[DFT (LDA)] Mg3Pd(11-20) surface in P6_3/mmc, No. 194, 11.5 Å thin film (remark: doubtful: it includes the strain energy of another functional's geometry): γ_surf = 1.01 J m-2
[DFT (PBEsol)] Hf4In2BN(10-10) surface in P-3m1, No. 164, 11.5 Å thin film: γ_surf = 2.39 J m-2
[r2SCAN+D3(BJ)-ATM] SrMg2O3 in Immm, (010) surface, 4.1 Å film: γ_surf = 1.15 J m-2
[TM] CaNiCN(1 0 0) surface in P4/nmm, No. 129, 10.3 Å thin film (remark: doubtful: it includes the strain energy of another functional's geometry): γ_surf = 1.65 J m-2